Simulation summary

r²SCAN on r²SCAN+rVV10 geometries run on clean α-Al2O3(0001), surface Al atom (bonded to 5 O; 1.5 Å below the adsorbate-free surface's top heavy atom) beside the adsorbed product of the step BCl3 → BCl2* + Cl*, adsorbed at a surface density of 0.73 × 10¹⁴ per cm² (remark: the product may have lower forms) finished: Bader charge on Al in the ground state = 2.50 e, Al Bader charge (core-hole state, incl. hole charge) = 2.96 e
r²SCAN on r²SCAN+rVV10 geometries run on Ir(111)-(2×2)-O (θ = 1/4, fcc sites), Al atom (bonded to 3 N, and to O of the surface) of intact adsorbed Al(NMe2)3, adsorbed at a surface density of 0.98 × 10¹⁴ per cm² finished: Bader charge on Al in the ground state = 2.43 e, Al Bader charge (core-hole state, incl. hole charge) = 2.81 e, number of electrons gained by the adsorbate on core-hole formation from Bader analysis, which overestimates the charge transfer = 0.72
r²SCAN on r²SCAN+rVV10 geometries run on clean (100) surface of germanium with p(2×2) ordering of buckled dimers, Al atom (bonded to 3 C, and to 2 Ge of the surface) of intact adsorbed AlMe3, adsorbed at a surface density of 0.78 × 10¹⁴ per cm² (remark: at best metastable, as a reacted form is lower) finished: Bader charge on Al in the ground state = 2.18 e, Al Bader charge (core-hole state, incl. hole charge) = 1.71 e, number of electrons gained by the adsorbate on core-hole formation from Bader analysis, which overestimates the charge transfer = 0.88
r²SCAN on r²SCAN+rVV10 geometries run on AlN(10-10) (clean surface), surface Al atom (bonded to 3 N, and to F of the adsorbate; 0.1 Å above the adsorbate-free surface's top heavy atom; one of 3 alike) beside reacted hexafluorobutadiene (split into 3 × F (on Al) and C4F3 (on Al and N)), adsorbed at a surface density of 1.08 × 10¹⁴ per cm² (remark: other products may be lower) finished: Bader charge on Al in the ground state = 2.44 e, Al Bader charge (core-hole state, incl. hole charge) = 2.78 e, initial-state Al 2p3/2 CLS range over like atoms (max − min) = 0.08 eV
r²SCAN on r²SCAN+rVV10 geometries run on (101)-oriented α-cristobalite SiO2 with a single-silanol surface concentration of 4.9 × 10¹⁴ cm⁻², Al atom (in AlCl; bonded to Cl, and to 3 O of the surface) of the adsorbed product of the step O-H* + O-AlCl2* → (O)2AlCl* + HCl (earlier: AlCl3 monomer binds at O-H and loses Cl as HCl), adsorbed at a surface density of 0.61 × 10¹⁴ per cm² (remark: the product may have lower forms) finished: Bader charge on Al in the ground state = 2.47 e, Al Bader charge (core-hole state, incl. hole charge) = 2.88 e, number of electrons gained by the adsorbate on core-hole formation from Bader analysis, which overestimates the charge transfer = 0.37
r²SCAN on r²SCAN+rVV10 geometries run on Si(100)-(2×1) with the dangling bond of every dimer atom saturated by one F, Al atom (bonded to 3 C, and to F of the surface) of intact adsorbed AlMe3, adsorbed at a surface density of 0.85 × 10¹⁴ per cm² (remark: at best metastable, as a reacted form is lower) finished: Bader charge on Al in the ground state = 2.30 e, Al Bader charge (core-hole state, incl. hole charge) = 2.37 e, number of electrons gained by the adsorbate on core-hole formation from Bader analysis, which overestimates the charge transfer = 0.14
r²SCAN run on wurtzite GaN [P6_3mc], Ca_Ga–Al_Ga complex, charge -1, atom: Al with 4 N at 1.83 to 1.91 Å, part of the defect finished: ground-state Bader charge of Al = 2.41 e
r²SCAN on r²SCAN+rVV10 geometries run on amorphous InGaZnO4 with 6.9 OH groups/nm², Al atom (in C2H5Al; bonded to C, and to 3 O of the surface) of the adsorbed product of the step O-H* + O-AlEt2* → (O)2AlEt* + C2H6 (earlier: AlEt3 monomer binds at O-H and loses Et as C2H6), adsorbed at a surface density of 0.86 × 10¹⁴ per cm² (remark: one small patch, and a learned potential made the glass; the surface is metastable, as it has a lower form; the product may have lower forms) finished: Bader charge on Al in the ground state = 2.41 e, Al Bader charge (core-hole state, incl. hole charge) = 2.69 e, number of electrons gained by the adsorbate on core-hole formation from Bader analysis, which overestimates the charge transfer = 0.41
r²SCAN on r²SCAN+rVV10 geometries run on TiN(100) (clean surface), Al atom (in CH3AlCl; bonded to C and Cl, and to N and Ti of the surface) of the adsorbed product of the step AlMe2Cl → AlMeCl* + Me*, adsorbed at a surface density of 0.86 × 10¹⁴ per cm² (remark: the program warned about the relaxation's electronic state; the product may have lower forms) finished: Bader charge on Al in the ground state = 1.66 e, Al Bader charge (core-hole state, incl. hole charge) = 1.39 e, number of electrons gained by the adsorbate on core-hole formation from Bader analysis, which overestimates the charge transfer = 1.02
r²SCAN on r²SCAN+rVV10 geometries run on clean (111) surface of aluminum, surface Al atom (bonded to 9 Al, and to B of the adsorbate; level with the adsorbate-free surface's top heavy atom; one of 2 alike) beside the adsorbed product of the step BH3 → BH2* + H*, adsorbed at a surface density of 0.91 × 10¹⁴ per cm² (remark: the product may have lower forms) finished: Bader charge on Al in the ground state = 0.94 e, Al Bader charge (core-hole state, incl. hole charge) = -0.53 e, initial-state Al 2p3/2 CLS range over like atoms (max − min) = 0.13 eV
r²SCAN run on 4H-SiC [P6_3mc], F_C–Al_Si complex, 4H polytype, charge +2, on the C site with 4 Si at 1.89 Å and the Si site with 4 C at 1.89 to 1.90 Å, atom: Al with 3 C at 1.92 to 1.93 Å and 1 F at 2.02 Å, part of the defect finished: ground-state Bader charge of Al = 2.31 e
r²SCAN run on ZrSi2 [Cmcm], point defect Al_i finished: Bader charge on Al = 2.00 e, atomic magnetic moment of aluminum = 0 μ_B, trace of the relaxation volume tensor = 18.7 Å^3, closest Al-Si contact = 2.35 Å, closest Al-Zr contact = 2.89 Å
r²SCAN run on Ni2Si [Pnma], diffusion of interstitial Al, b is the shortest and c the longest lattice vector finished: Q_Bader(Al), lowest-energy state = 2.10 e, μ(Al) in the lowest-energy state = 0 μ_B, ΔV_rel (ground state) = 19.9 Å^3, nearest aluminum-nickel separation in the lowest-energy state = 2.34 Å, nearest aluminum-silicon separation in the lowest-energy state = 2.61 Å
r²SCAN run on rhombohedral LaAlO3 [R-3c], vacancy of O next to a vacancy of O, charge +2 (remark: the vacancy's electrons may be shared out unevenly) finished: QTAIM charge of a single Al atom 1.4 Å away from the defect centre = 1.48 e, mean Bader charge per atom for 2 O atoms lying 2.3 Å from the defect center = -1.59 e, QTAIM charge of a single La atom 2.3 Å away from the defect centre = 2.04 e, mean Bader charge per atom for 2 O atoms lying 3.0 Å from the defect center = -1.58 e, QTAIM charge of a single Al atom 3.0 Å away from the defect centre = 2.45 e, QTAIM charge of a single O atom 3.1 Å away from the defect centre = -1.58 e
r²SCAN on r²SCAN+rVV10 geometries run on pristine anatase TiO2(101), Al atom (in CH3Al; bonded to C, and to 3 O of the surface) of the adsorbed product of the step AlMe2* → AlMe* + Me* (earlier: AlMe3 monomer dissociates at its bond to Me), adsorbed at a surface density of 0.86 × 10¹⁴ per cm² (remark: the product may have lower forms) finished: Bader charge on Al in the ground state = 2.40 e, Al Bader charge (core-hole state, incl. hole charge) = 2.71 e, number of electrons gained by the adsorbate on core-hole formation from Bader analysis, which overestimates the charge transfer = 0.33
r²SCAN on r²SCAN+rVV10 geometries run on hydroxylated hexagonal La2O3(0001) (10.0 OH/nm²), Al atom (in AlCl; bonded to Cl, and to 3 O of the surface) of the adsorbed product of the step O-H* + O-AlMeCl* → (O)2AlCl* + CH4 (earlier: AlMe2Cl monomer binds at O-H and loses Me as CH4), adsorbed at a surface density of 0.83 × 10¹⁴ per cm² (remark: one of several forms of this termination; the surface is metastable, as it has a lower form; the product may have lower forms; a little less sure, as it converged slowly) finished: Al Bader charge (core-hole state, incl. hole charge) = 2.80 e, number of electrons gained by the adsorbate on core-hole formation from Bader analysis, which overestimates the charge transfer = 0.44
r²SCAN run on MoSi2 [I4/mmm], (001) cleavage with Al replacing Si atoms at the fracture plane, C11b structure, 2.44 Al per nm² or 1 per 4 primitive cells of the plane, charge-neutral cell, cleaved between atomic planes 1.33 Å apart, Si-terminated on both sides, Al at the relaxed surface after cleavage finished: Bader charge on Al = 1.12 e, closest Al-Si contact = 2.576 Å, signed perpendicular distance Δz of Al above the outermost atom of the host = 0.03 Å